DFT results

Sc8FeRuCo2 (P422), 1 + 1 superlattice; r²SCAN; average volume per atom: 18.8 Å³/atom